1. CHCHO(a) → C2H2(a) + O(a) on the Ir(100) facet: rev-vdW-DF2 (remark: this method missed its lab check) E_a from the adsorbed reactant 0.90 eV
2. cubic BN (#216), B recoil, E_recoil = 51.4 eV, single run, T = 0 K, N = 184 atoms, CN = 4 (N), PKA direction [1 1 0.17], 28° off the PKA→N bond vector, impact parameter b = 0.3 Å to B 2.5 Å ahead: r2SCAN molecular dynamics PE at 22.5 fs, referenced to the perfect lattice 37.52 eV, PE at 35.51 fs, referenced to the perfect lattice 33.70 eV, PE at 50.6 fs, referenced to the perfect lattice 28.57 eV, PE at 76.95 fs, referenced to the perfect lattice 30.70 eV, PE at 115.14 fs, referenced to the perfect lattice 25.51 eV, PE at 172.15 fs, referenced to the perfect lattice 25.44 eV
3. α-cristobalite SiO2(101) with 4.9 single silanols per nm², reaction O-ZrI3* + H2O → O-ZrI2(OH)* + HI (co-reactant's ligand exchange; following O-H* + ZrI4 → O-ZrI3* + HI; the grafted Zr is bonded to one O and one OH of the surface), 1.63 nm² cell: HSE06-D3(BJ)//r2SCAN+rVV10 calculated energy gap of the unreacted thin slab including surface states 3.68 eV, highest occupied orbital energy E_HOMO of the unreacted slab (vacuum level at zero) -7.29 eV, lowest unoccupied eigenvalue of the slab prior to the step (E_vac = 0) -3.61 eV, calculated thin-slab band gap including surface states at the transition state 3.79 eV, calculated energy gap of the reacted thin slab including surface states once any gaseous product has left 4.12 eV, ε_HOMO of the product slab relative to the vacuum level after removal of any volatile product -7.29 eV
4. single Mn adatom on the Mo(211) surface: r2SCAN+rVV10 (remark: the slab's magnetism may be an artefact) nearest-neighbour distance to Mo at the preferred adsorption site 2.62 Å, vertical distance above the outermost atom of the clean surface, at the minimum-energy site 1.31 Å, net Bader charge at the lowest-energy adsorption site 0.22 e, size of the adatom's Hirshfeld spin moment at its lowest-energy binding site 4.33 Bohr magnetons
5. second TS in the Zr-O bond-breaking reaction of the ZrO2 model cluster Zr(OH)3-OZr(OH)3 with HF2⁻(aq), no further explicit waters, etchant at 1 mol/L, a path on which the metal first binds the new group; at this point: Zr-F forms: B3LYP-D4/C-PCM interatomic distance r(Zr-O) for the bond to the departing group 1.940 Å, magnitude of the unstable-mode frequency 93 cm⁻¹, d(Zr–F) of the forming bond 3.161 Å, entering group–reaction centre–leaving group angle 81 °
6. MeOH adsorbed on bare WC(0001), ending in W, molecular adsorbate, areal density 1.14 nm⁻²: RPBE d_min(O_ads-W_surf) 2.37 Å
7. wurtzite AlN, pair made of an Al-site vacancy and Be on the Al site (V_Al–Be_Al), net magnetization 0 μB (q = -2), 1 μB (q = -3): HSE06 (remark: the spin is unsure; may be a broken-symmetry spin state; the pair isn't bound at some charges; the carrier's state changes on the way, so the curve is extrapolated; such barriers missed their lab check, and real ones can be far lower) Marcus barrier for conduction-band electron capture by the -2 charge state 1.35 eV
8. H_ad–Ni_Mo complex, free-standing 2H-phase MoS2 single layer: HSE06 (remark: not checked against measurements) binding energy E_b (positive = bound) for neutral defects 2.31 eV
9. β-Si3N4(0001) with 6.0 NH2 and 6.0 NH per nm², etch step (*N)2(*NH)SiCl + HF(g) + H2O(g) → (*N)2SiClF···*NH2 + H2O(g) (HF adding across the Si-N back bond (to *NH), with H2O as the proton's relay), 1.50 nm² cell: rev-vdW-DF2//r2SCAN+rVV10 (remark: not checked against measurements; other bonds change too) ΔE (separated reactants → separated products) -0.96 eV
10. Ni2Al3 (P-3m1), Cr migration by the vacancy mechanism, on Al's site, paired with a vacancy of Al: RPBE on r2SCAN geometries (remark: not checked against measurements; an upper bound; activation energies built on it missed their lab check) in-plane migration barrier, (001) plane 0.63 eV, upper bound on the 3D migration barrier 1.12 eV, peak energy of the highest impurity–vacancy exchange step, measured from the most strongly bound impurity–vacancy pair 0.56 eV
11. Ge-centred dangling bond with Si₂Ge back-bonds near the SiO2/Si0.5Ge0.5(001) interface with Si0.5Ge0.5 at its own relaxed lattice constant, 0.5 Å into the Si0.5Ge0.5 from interface 2, total charge +1, reaction: Ge-H + H on an anion → bare Ge + H2: HSE06 (remark: one path at one site in one model; this method missed its lab check) barrier for the forward reaction 0.43 eV, activation energy of the reverse reaction 0.20 eV, ΔE_rxn 0.23 eV
12. hexagonal Zr (#194), interstitial F atom (F_i), lowest-energy site, F coordinated by 6 Zr, F from HF with H2 released: RPBE on rescaled r2SCAN geometries (remark: not checked against measurements) heat of solution without zero-point correction -0.61 eV, impurity solution energy after r2SCAN zero-point correction -0.66 eV
13. otherwise bare GaSb(110), reaction H2(g) + CH3* → H* + CH4(g) (exchange with a surface group; the molecule's H atom bonds to the surface group's C atom, and the rest of the molecule stays on the surface) at a surface Ga atom, adjacent Sb-H group, surface supercell of 1.58 nm²: transition-state theory on HSE06-D3(BJ)//r2SCAN+rVV10 (remark: not checked against measurements) log10 r (r in s⁻¹ per free site), from the gas phase at 1 Torr and 400 °C -7.3, log10 r (r in s⁻¹ per free site), from the gas phase at 1 Torr and 550 °C -5.3, log10 r (r in s⁻¹ per free site), from the gas phase at 1 Torr and 700 °C -4.0
14. quartz-type GeO2, pair made of Si on the Ge site and Hf on the Ge site (Si_Ge–Hf_Ge), charge 0, C1 symmetry, local vibrational mode: the 3rd highest of 9, mainly a stretch of O-Si: RPBE at r2SCAN's lattice (remark: its lab check passed, but had no case like this; may lie within the host's longitudinal optical band) wave number within the harmonic approximation 957 cm⁻¹
15. fluorinated (-111) face of monoclinic-phase HfO2 carrying 18.3 fluorine atoms per square nanometer, O atom (bonded to C, and to Hf of the surface) of intact adsorbed acetone, θ = 0.76 nm⁻²: r2SCAN ΔSCF on r2SCAN+rVV10 geometries (remark: not checked against measurements; the surface is metastable, as it has a lower form; a bond of the surface opens) core-level O 1s binding-energy shift (relative to O bonded to C in gaseous acetone) 1.64 eV, initial-state part of the O 1s shift (relative to O bonded to C in gaseous acetone) 3.16 eV, final-state (screening) part of the O 1s shift (relative to O bonded to C in gaseous acetone) -1.52 eV
16. reaction Ni(CH2CHCH2)(Cp)* → Ni(Cp)* + CH2CHCH2* on Ni/Si-terminated NiSi(111) precovered with 2.6 H per nm², supercell area of 1.16 nm²: rev-vdW-DF2 (remark: the barrier may be too high, as the path starts above the reactants' lowest state; the layer rearranges into a higher form than its reference, and a lower one may exist) d_TS(Ni-C), breaking bond 2.84 Å, rigid-slab imaginary frequency at the first-order saddle point, given as a positive number 91 cm⁻¹, net charge on the adsorbate at the saddle point (Bader partitioning) -0.64 e, zero-point energy correction to the forward activation energy -0.04 eV